Relaxed structures from a DFT study of Ta(NMe2)5 adsorbed on fluorinated wurtzite ZnO(10-10), with 11.9 F per nm²

They can include metastable forms and reference structures, such as a clean host or a free molecule. Learned potentials proposed many of the starting structures, and made any amorphous part.

A slab (C10F48H30N5O72TaZn96), relaxed in r2SCAN+rVV10 with the first 108 atoms held:
262
Lattice="13.9097 0 0 -5.8234 14.46 0 0 0 37" pbc="T T F"
F 13.657 0.016 5
F 5.731 2.426 5
F 11.716 4.836 5
F 3.79 7.246 5
F 9.775 9.656 5
F 1.849 12.066 5
F 2.727 1.533 5.566
F 8.711 3.943 5.566
F 0.785 6.353 5.566
F 6.77 8.763 5.566
F -1.156 11.173 5.566
F 4.829 13.583 5.566
Zn 1.245 0.408 6.164
Zn 7.229 2.818 6.164
Zn -0.696 5.228 6.164
Zn 5.288 7.638 6.164
Zn -2.637 10.048 6.164
Zn 3.347 12.458 6.164
Zn 4.421 1.987 6.353
Zn 10.405 4.397 6.353
Zn 2.48 6.807 6.353
Zn 8.464 9.217 6.353
Zn 0.539 11.627 6.353
Zn 6.523 14.037 6.353
O 8.132 1.248 6.753
O 0.207 3.658 6.753
O 6.191 6.068 6.753
O -1.734 8.478 6.753
O 4.25 10.888 6.753
O -3.675 13.298 6.753
F 5.126 0.111 6.923
F 11.11 2.521 6.923
F 3.185 4.931 6.923
F 9.169 7.341 6.923
F 1.244 9.751 6.923
F 7.228 12.161 6.923
Zn 7.046 0.009 7.645
O 13.606 0.582 7.563
Zn -0.88 2.418 7.645
O 5.681 2.992 7.563
Zn 5.105 4.829 7.645
O 11.665 5.402 7.563
Zn -2.821 7.239 7.645
O 3.74 7.812 7.563
Zn 3.163 9.649 7.645
O 9.724 10.222 7.563
Zn -4.762 12.059 7.645
O 1.798 12.632 7.563
Zn 9.713 1.339 7.679
Zn 1.788 3.749 7.679
Zn 7.772 6.159 7.679
Zn -0.153 8.569 7.679
Zn 5.831 10.979 7.679
Zn -2.094 13.389 7.679
F 2.922 2.118 7.988
F 8.906 4.528 7.988
F 0.981 6.938 7.988
F 6.965 9.348 7.988
F -0.961 11.758 7.988
F 5.024 14.168 7.988
Zn 13.888 0.024 9.412
Zn 5.962 2.434 9.412
Zn 11.947 4.844 9.412
Zn 4.021 7.254 9.412
Zn 10.005 9.664 9.412
Zn 2.08 12.074 9.412
O 6.696 0.603 9.505
O 12.681 3.013 9.505
O 4.755 5.423 9.505
O 10.739 7.833 9.505
O 2.814 10.243 9.505
O 8.798 12.653 9.505
O 9.691 1.833 9.573
O 1.766 4.242 9.573
O 7.75 6.652 9.573
O -0.175 9.062 9.573
O 5.809 11.473 9.573
O -2.116 13.883 9.573
Zn 3 1.22 9.766
Zn 8.985 3.63 9.766
Zn 1.059 6.04 9.766
Zn 7.043 8.45 9.766
Zn -0.882 10.86 9.766
Zn 5.102 13.27 9.766
Zn 8.406 0.615 10.447
Zn 11.454 1.827 10.44
Zn 0.481 3.025 10.447
Zn 3.529 4.237 10.44
Zn 6.465 5.435 10.447
Zn 9.513 6.647 10.44
Zn -1.46 7.845 10.447
Zn 1.588 9.057 10.44
Zn 4.524 10.255 10.447
Zn 7.572 11.467 10.44
Zn -3.401 12.665 10.447
Zn -0.353 13.877 10.44
O 12.227 0.025 10.519
O 1.209 1.193 10.48
O 4.302 2.435 10.519
O 7.193 3.603 10.48
O 10.286 4.845 10.519
O -0.732 6.013 10.48
O 2.361 7.255 10.519
O 5.252 8.423 10.48
O 8.345 9.665 10.519
O -2.673 10.833 10.48
O 0.42 12.075 10.519
O 3.311 13.243 10.48
O 5.251 0.026 12.301
O 8.152 1.164 12.315
O 11.194 2.408 12.284
Zn 7.448 2.998 12.337
O 3.32 4.81 12.319
O 6.238 6.008 12.332
O 9.327 7.231 12.314
Zn 5.477 7.829 12.345
O -1.699 8.412 12.339
O 1.399 9.646 12.311
Zn -2.439 10.236 12.347
O 4.271 10.822 12.327
O 7.343 12.084 12.286
Zn 3.55 12.662 12.344
O -3.657 13.252 12.336
Zn 1.437 0.624 12.358
Zn 4.506 1.841 12.397
O 0.227 3.588 12.368
Zn 10.533 4.258 12.39
Zn -0.526 5.434 12.354
Zn 2.583 6.64 12.374
Zn 8.577 9.039 12.373
Zn 0.66 11.463 12.373
Zn 6.65 13.916 12.388
Zn 6.073 10.841 13.029
Zn -1.855 13.242 13.038
Zn 9.927 1.218 13.113
Zn 2.009 3.633 13.123
Zn 8.032 6.007 13.057
Zn 0.082 8.46 13.072
O 8.742 4.208 13.233
O 0.794 6.648 13.211
O 6.787 9.041 13.208
O -1.128 11.451 13.199
O 4.863 13.875 13.219
O 2.717 1.817 13.327
O 5.763 3.003 13.313
O -2.19 5.46 13.345
O 3.794 7.82 13.326
O 9.784 10.227 13.308
O 1.868 12.644 13.327
Zn 6.928 0.004 13.379
O -0.222 0.641 13.399
Zn 12.851 2.438 13.4
Zn 5.019 4.822 13.37
Zn 10.974 7.277 13.448
Zn 3.06 9.653 13.407
Zn 9.021 12.034 13.354
F 7.922 6.911 14.832
F 9.319 1.82 14.903
F 2.002 4.615 14.89
F -0.048 9.372 14.851
F 5.808 11.548 14.854
F -1.848 14.023 14.857
Zn 6.233 2.397 15.143
O 12.058 2.938 15.057
Zn 8.809 3.76 15.139
Zn 0.779 6.193 15.104
Zn 6.79 8.567 15.101
Zn -1.136 11.077 15.128
Zn 4.9 13.316 15.083
O 6.725 0.545 15.232
Zn 2.835 1.219 15.172
Zn -1.856 4.797 15.233
O 4.761 5.398 15.212
Zn 4.12 7.224 15.181
Zn -3.779 9.787 15.217
Zn 2.246 12.063 15.177
O 8.588 12.51 15.153
Zn -5.702 14.398 15.19
O 10.689 7.929 15.273
O 2.78 10.208 15.253
F 4.308 2.396 15.772
F 10.083 5.048 15.896
F 2.195 7.348 15.886
F 8.215 9.657 15.948
F 0.354 12.102 15.937
F 6.331 14.405 15.912
O -2.76 11.153 15.988
O 7.21 3.689 16.085
O -0.789 6.087 16.053
O 5.234 8.441 16.072
O 3.362 13.26 16.085
O 1.624 0.368 16.343
Zn 3.559 4.256 16.301
Zn 1.507 9.238 16.45
Zn 8.416 0.494 16.513
Zn 11.637 1.862 16.53
Zn 9.404 6.904 16.455
Zn 7.517 11.56 16.467
Zn -3.597 12.803 16.549
Zn -0.223 14.028 16.504
Zn 6.285 5.272 16.599
Zn -1.683 7.674 16.611
Zn 4.349 10.045 16.615
F 2.126 3.114 16.957
F 9.977 1.452 17.346
F 7.714 6.42 17.277
F -0.166 8.735 17.272
F 5.866 11.089 17.315
F -1.818 13.518 17.386
F -0.637 1.911 17.553
F 6.965 0.148 17.797
F 4.725 4.85 17.754
F 10.744 7.281 17.82
F 2.845 9.647 17.805
F 8.844 12.166 17.755
Zn 1.276 1.542 17.878
H 4.067 1.143 18.108
H 5.386 2.273 18.501
H 3.717 2.813 18.618
C 4.374 1.957 18.78
H 1.505 3.777 18.936
H 2.111 5.364 19.408
H -4.792 13.619 19.36
H -3.073 14.042 19.457
H 13.243 0.794 19.736
C 1.497 4.513 19.733
N 1.433 1.219 19.824
H 0.467 4.872 19.852
C -4.056 14.23 19.892
H -0.577 14.104 20.027
H 6.357 1 20.213
N 4.328 1.54 20.162
C 0.049 1.361 20.338
H -0.254 2.408 20.328
C 5.381 0.612 20.525
H -4.05 13.886 20.934
H 5.542 3.619 20.969
N 1.996 3.959 20.979
Ta 2.916 2.242 21.319
H -0.008 0.983 21.363
H 5.396 0.459 21.605
H 2.604 5.814 21.799
C 1.949 4.966 22.033
C 5.499 3.671 22.056
H 0.927 5.35 22.139
H 5.484 4.731 22.343
H 6.423 3.237 22.462
N 4.327 2.976 22.571
H -2.239 14.196 22.716
N 2.117 1.241 22.813
H 2.257 4.554 22.993
H 0.556 2.591 23.209
C 2.759 0.059 23.355
H -3.774 13.686 23.422
C 1.007 1.692 23.631
H 0.23 0.921 23.695
C 4.302 3.086 24.014
H 4.248 4.136 24.338
H 3.159 0.246 24.36
H 3.447 2.561 24.434
H 5.218 2.668 24.458
H 1.334 1.915 24.657
